Compound, Case, Functional, Remark, "Shortest interfacial Hf-Mo bond, adsorbate Hf to substrate Mo [angstrom]"
HfCl4 on clean β-Mo2N(001), molecularly adsorbed at 0.69 per nm², vdW-DF2, "the surface is metastable, as it has a lower form", 3.01